DFT results

## TiAuAl (I4mm)
DFT (r2SCAN) results
volume: 16 A^3/atom

## RePtBe4 (F-43m)
DFT (r2SCAN) results
volume: 10 A^3/atom

## Cu2WO4 (I4_1/amd)
r²SCAN+U results
E_form: -1.4 eV/atom

## K5InSe4 (Pmn2_1), (010) slab
r²SCAN+rVV10 results
ionisation energy: 4.0 eV